bare TaN(100) (cubic, distorted), reaction MoO2(acac)2 → C10H13MoO6* + H* (by C-H scission, on the surface's metal atoms; MoO2(acac)2 = bis(acetylacetonato)dioxomolybdenum), simulation cell cross-section 1.54 nm²
functional: rev-vdW-DF2//r2SCAN+rVV10
remark: r2SCAN+rVV10 missed its lab check on barriers; crowded by its periodic images; its electronic state is in doubt; other bonds change too; the ideal slab's distortion is peculiar to this cell
largest local barrier along the path, from an on-path minimum: 0.66 eV